Simulation summary

GGA-PBE gives Sn3GeSe8 (P2/m) (remark: doubtful: it includes the strain energy of another functional's geometry) a ΔE$_f$ of -0.27 eV/atom.

GGA-PBE predicts that V$_3$Al$_2$C (P4$_1$32) has a ΔE$_f$ of -0.40 eV/atom.

GGA-PBEsol gives Zn$_2$SSe (P3m1) a ΔE$_f$ of -0.73 eV/atom.

GGA-PBE gives LaCdGe (P$\bar{6}$m2) a ΔE$_f$ of -0.56 eV/atom.

r²SCAN gives Ga$_3$Al$_3$NP$_5$ (Cm) (remark: doubtful: it includes the strain energy of another functional's geometry) a ΔE$_f$ of -0.56 eV/atom.

PW91 gives Cs$_4$SnTeS$_3$ (Cc) (remark: doubtful: it includes the strain energy of another functional's geometry) a ΔE$_f$ of -0.96 eV/atom.

GGA-PBE gives HfZrTi$_2$Se$_8$ (C222) (remark: doubtful: it includes the strain energy of another functional's geometry) a ΔE$_f$ of -1.04 eV/atom.

GGA-PBEsol predicts that Ge$_5$SSe$_4$ (Immm) has a ΔE$_f$ of -0.24 eV/atom.